Compound & System & Theory & Remark & Energy of the crystal that it was cut from relative to the bulk monoclinic (P21/c) phase [meV per cation] \\
\hline
a free-standing (112) film of 5 cation layers cut from tetragonal (P42/nmc) ZrO2 & indexed on a 3.6 × 3.6 × 5.2 Å cell, bare, held to its symmetry & r2SCAN on r2SCAN+rVV10 geometries & not checked against measurements & 79.8 \\
vacuum-separated Hf$_{0.5}$Zr$_{0.5}$O$_2$ (001) slab containing 6 cation planes and constructed from the tetragonal structure (space group P42/nmc) & indexed on a 3.6 × 3.6 × 5.2 Å cell, Hf and Zr in alternate planes, with 2 NH3 taken up on each face per 26 Å² cell & r2SCAN on r2SCAN+rVV10 geometries & not checked against measurements & 113.7 \\
vacuum-separated HfO$_2$ (110) slab containing 6 cation planes and constructed from the tetragonal structure (space group P42/nmc) & indexed on a 3.6 × 3.6 × 5.2 Å cell, with 1 × (O replaced by 2 F) on each face per 26 Å² cell & one-shot HSE06 on r2SCAN+rVV10 orbitals and geometries & not checked against measurements & 155.5 \\